DFT results

At the HSE06 level, In3GaPSb3 (P1) shows a calculated width of the largest electronic gap close to E_F of 0.356 eV and a calculated HOMO-LUMO energy gap ΔE_HL of 0.356 eV.
At the HSE06 level, the (100) surface of AgSn2Bi (P21/m) (7.9 Å film) shows a vacuum work function of 4.04 eV.
At the HSE06 level, hexagonal AuV₄SiC₂ (P6̄m2) shows a calculated electronic band gap of 0.00 eV.
According to LDA, a (110) film of Ca2Pd2In3 (about 8 Å thick (on the ordered crystal's own axes)) has a vacuum work function of 3.45 eV.
At the HISS level, an orthorhombic Ga₃In₂As₂Sb₃(100) slab (Imm2) (6.5 Å film) shows a calculated electronic band gap of 0.56 eV.
At the HSE06 level, a neutral Sr monovacancy (V(Sr)) in cubic InSr₃O (Pm3̄m) (40-atom cell) shows a density of states within about 0.4 eV of the Fermi energy of 0.575 states/eV per atom.
At the rev-vdW-DF2 level, a freestanding sheet of trigonal Hf₂TiS₆ (P3̄1m) (1 layer) shows an E_f of -1.55 eV/atom.
At the HSE06 level, Hf substituting for Nb in TaNbMoP3 (Amm2) (1 in 5) shows a density of states within about 0.4 eV of the Fermi energy of 0.205 states/eV per atom.
According to HSE06, a monoclinic HgAg₂SiSeTe₃(010) slab (Cm) (13.1 Å film) has a calculated electronic band gap of 1.54 eV.
According to N12, Rh substituting for Cu (Rh(Cu)) in cubic CuPt₇ (Fm3̄m) (1 in 4) (remark: doubtful) has a density of states within about 0.4 eV of the Fermi energy of 1.326 states/eV per atom.
According to PBEsol, a (010)-oriented film of Sn₅In (about 14 Å thick ({110} on the underlying tetragonal axes), with Si for the outermost Sn) has a vacuum work function of 4.83 eV.
According to PBEsol, In substituting for Al (In(Al)) (14-fold site) in tetragonal Al₃Fe₄Si (P4/mmm) (1 in 12) has a length of lattice vector a of 2.819 Å, a c of 11.44 Å, an avg. dopant–NN distance (14 neighbors) of 2.684 Å and a per-atom volume change ΔV/V_0 of 1.999 %.
At the r2SCAN level, Hf3Zr3ZnBi2 (P31m) shows a density of states within about 0.4 eV of the Fermi energy of 0.560 states/eV per atom.
According to r2SCAN, a neutral Pt monovacancy (V(Pt)) in tetragonal PtU₂C₂ (I4/mmm) (25-atom cell) has a density of states within about 0.4 eV of the Fermi energy of 1.101 states/eV per atom, a spin polarization near the Fermi level of 63.76 %, a total spin magnetic moment of the cell of 15.82 Bohr magnetons and a highest spin magnetic moment among all atomic sites of 1.329 Bohr magnetons.
At the PBEsol level, a tetragonal Cu₂PtCo(110) slab (P4mm) (7.5 Å film) shows a magnetic moment per atom of 0.51 μ_B/atom.
According to PBEsol, Sb substituting for Se (Sb(Se)) (next to 1 Ta and 2 W) in a sheet of WTaS₂Se₂ (1 in 12) (remark: doubtful) has a vacuum work function of 5.67 eV.